Simulation summary

r2SCAN ΔSCF gives the complex formed by a Li substitutional on Ga and a Ca substitutional on Ga in monoclinic gallium sesquioxide (charge -1, on the Ga site with 4 O at 1.84 to 1.87 Å and the Ga site with 6 O at 1.94 to 2.07 Å, atom: Ca with 7 O at 2.16 to 2.89 Å, part of the defect) (remark: such values missed their lab check, which had only other elements) a core-level Ca 2p binding-energy shift (relative to Ca on Ga's site at charge -1) of 0.89 eV, an initial-state part of the Ca 2p shift (relative to Ca on Ga's site at charge -1) of 0.98 eV and a final-state (screening) part of the Ca 2p shift (relative to Ca on Ga's site at charge -1) of -0.09 eV.
PBEsol ΔSCF on r2SCAN geometries gives Ca on Zr's site next to Hf on Zr's site in monoclinic ZrO2 in P21/c (charge -2, atom: Ca with 7 O at 2.21 to 2.41 Å, part of the defect) (remark: such values missed their lab check, which had only other elements) a core-level Ca 2p binding-energy shift (relative to Ca on Zr's site at charge -2) of 0.02 eV.